Simulation summary

Zr₄CaO₉ (C2/m)
functional: DFT-r2SCAN
remark: has imaginary modes
most imaginary phonon frequency: -113 cm-1
phonon cutoff frequency: 739 cm-1
highest LO phonon frequency at Γ: 739 cm-1